When the reaction Ni(iPr-dad)2* → Ni(CH3CH(CH3)NCHCHNC(CH3)CH3)(iPr-dad)* + H* on Ni/Si-terminated NiSi(111) precovered with 2.6 H per nm² (1.54 nm² cell, iPr-dad: 1,4-diisopropyl-1,4-diazabutadiene) is calculated with harmonic transition-state theory on RPBE//rev-vdW-DF2 (remark: may be too fast, as any rise to the separated fragments isn't counted; the reactant is unbound in this method, so this means little), the base-10 logarithm of the forward reaction rate constant in s⁻¹ at 200 °C is 8.2, the base-10 logarithm of the forward reaction rate constant in s⁻¹ at 300 °C is 8.9 and the base-10 logarithm of the forward reaction rate constant in s⁻¹ at 400 °C is 9.5.